* B3 aluminum arsenide, Ru_i: DD-RSH-CAM nearest-neighbor Ru-Al distance (charge state +2) 2.58 Å, nearest-neighbor Ru-Al distance (charge state +1) 2.54 Å, nearest-neighbor Ru-Al distance (charge state 0) 2.50 Å